Simulation summary

Within GGA-PBEsol, InPt8 (001) (I4/mmm) (3.9 Å thick film) is found to have a calculated band gap of 0.00 eV.
Within GGA-PBEsol, the neutral I self-interstitial (I(i)) in I3RbZn (C2/m) (supercell size: 30 atoms) is found to have a net spin moment of the cell of 1 μB and a largest spin moment on one atom of 0.460 μB.
Within rev-vdW-DF2, Pt-site Ag (Ag(Pt)) (site 2 of 2) in IrLa3Pt2 (C2/m) (1 out of 12) is found to have a density of states within about 0.4 eV of the Fermi level of 0.603 states/eV per atom.
Within r2SCAN meta-GGA, Ni-site Se (Se(Ni)) in Al2NiO4 (I41/amd) (1 out of 4) is found to have a density of states within about 0.4 eV of the Fermi level of 0.030 states/eV per atom, a spin polarisation near the Fermi level of -62.09 %, a net spin moment of the cell of 6 μB and a largest spin moment on one atom of 1.715 μB.
Ga4Nb2Ti (101) (I4/mmm) (8.4 Å thick film) was studied in r2SCAN meta-GGA, where its mean distance to the nearest neighbour equals 2.661 Å, its distance between the film's outermost nuclei equals 6.684 Å and its shortest distance between two atoms equals 2.622 Å.
Au2BiCu2Sn3 (P3m1) was studied in GGA-PBEsol, where its density of states within about 0.4 eV of the Fermi level equals 0.411 states/eV per atom.
La-site Hf (Hf(La)) in Cl6LaRb3 (R-3) (1 out of 4) was studied in r²SCAN+D3(BJ), where its substitution energy equals 3.33 eV.
Sn-site Sb (Sb(Sn)) in S8SnTi2Zr (P2/m) (1 out of 4) was studied in rVV10, where its substitution energy equals 0.56 eV.